Calculated properties

(101) surface of α-cristobalite SiO2 with a single-silanol density of 4.9 nm⁻², O atom (in CH4AlO; bonded to H and Al; accepting an H bond from O) of the adsorbed product of the step O-AlMe2* + H2O → O-AlMe(OH)* + CH4 (earlier: AlMe3 monomer binds at O-H and loses Me as CH4), coverage = 0.61/nm2
functional: r²SCAN ΔSCF on r²SCAN+rVV10 geometries
remark: not checked against measurements; the product may have lower forms
oxygen 1s core-electron binding energy shift (ΔCEBE) from O bonded to 2 H in gaseous H2O: -2.18 eV
initial-state contribution to the O 1s core-level shift relative to O bonded to 2 H in gas-phase H2O: -0.22 eV
electronic relaxation part of the oxygen 1s XPS shift, referenced to O attached to 2 H in H2O vapour: -1.96 eV

amorphous ternary oxide containing gallium and zinc in a mole ratio of 5 to 1, O atom (neighbours Ga at 1.82 Å (which has 5 O), Zn at 1.89 Å (4 O), Zn at 1.99 Å (3 O); 2.48 Å from the defect) at an O vacancy (charge 0; the missing O was bonded to 2 Ga and 2 Zn; nearest metals Zn at 1.6 Å, Ga at 1.6 Å, Zn at 2.2 Å, Ga at 2.3 Å and Ga at 3.2 Å)
functional: DFT (r2SCAN)
remark: such values missed their lab check; a learned potential made the glass
¹⁷O NMR quadrupolar coupling parameter C_Q: -4.98 MHz
electric field gradient asymmetry parameter: 0.86